Formula & Symmetry & Case & Method & Cell volume per atom [Å^3/atom] \\
\hline
Sr3ZrTi2O9 & Cmmm, #65 & under biaxial strain of -2.25% in the (001) plane & r2SCAN & 12 \\
TiAl (titanium aluminide) & P-6m2, #187 & under biaxial strain of -1% in the (0001) plane & LDA & 16 \\
Pb2ZrNbO6 & Fm-3m, #225 & under biaxial strain of +1.6% in the (001) plane & PBEsol & 14 \\
BaPbHf2O6 & Cm & - & MACE-MPA-0+D3(BJ) (machine-learned potential) & 15 \\